Simulation summary

With HSE06 ΔSCF on r2SCAN+rVV10 geometries, we obtain for a Si atom (bonded to 3 C and N) of intact adsorbed SiMe3(NMe2) on bare AlN(10-10) (coverage 1.08 per nm²) (remark: its lab check passed, but had no case like this; at best metastable, as a reacted form is lower) a Si 2p3/2 core-electron binding energy (CEBE) from the adsorbate-free substrate's vacuum level on a scale anchored to one measured line of 106.17 eV.
With HSE06 + Boltzmann transport with a constant mean free path, we obtain for tetragonal Co2HfSi2 (I4/mmm, No. 139) (r2SCAN-optimized geometry) (remark: the same calculation in r2SCAN missed its lab check; a component's sign depends on the scattering that is assumed) a low-field ordinary Hall constant at 295 K for a field applied along the a direction (positive if hole-like) of 0.314 ×10⁻¹⁰ m³/C, a low-field ordinary Hall coefficient RH at 295 K for B ∥ c of -0.010 ×10⁻¹⁰ m³/C and a 295 K ordinary Hall coeff. (low field, avg. over directions, − for electrons, + for holes) of 0.206 ×10⁻¹⁰ m³/C.
Calculations on the reaction O-H* + Ru(EtCp)2 → O-Ru(EtCp)* + EtCpH (Ru(EtCp)2 = bis(ethylcyclopentadienyl)ruthenium) at a full inhibitor layer of ethanol (bound by EtOH + OH* → C2H5O* + H2O; 4.5 per nm²), less one molecule per cell, on hydroxylated monoclinic ZrO2 (-111) surface with a bridging OH density of 4.5 nm⁻² (surface cell area 1.33 nm², p = 10 Pa) with transition-state theory on r2SCAN+rVV10 (remark: not checked against measurements; with estimated vibrations) yield an Arrhenius activation energy for reaction from the adsorbed state (250 °C) of 2.31 eV, a log10 of the prefactor of the reaction from the adsorbed state in s⁻¹ at 250 °C of 12.5, a log10 of the forward rate constant from the adsorbed state (s⁻¹) at 250 °C of -9.7, a log10 of the reverse rate constant in s⁻¹ at 250 °C of 8.3, a kB T² d ln k_des/dT for the gaseous product at 250 °C of 0.96 eV and a log₁₀ of the Arrhenius prefactor for desorption of the gaseous reaction product, in s⁻¹, at 250 °C of 20.0.
With rev-vdW-DF2, we obtain for the reaction CH3CHCHC* → CH2CHCHC* + H* on Si-terminated C54-TiSi2(111) (remark: the surface itself rearranges) a C-H bond length in the transition state (breaking bond) of 1.63 angstrom, a modulus of the imaginary harmonic frequency of the transition structure on a rigid slab of 866 1/cm, a q_Bader(ads) at the TS of -1.94 e and a zero-point energy correction to the forward activation energy of -0.14 eV.